HSE12 gives Ni2MnFe [Pmm2] (remark: doubtful: it includes the strain energy of another functional's geometry) a relative energy E_rel (reference: Pmmm ordering) of 56.74 meV atom⁻¹.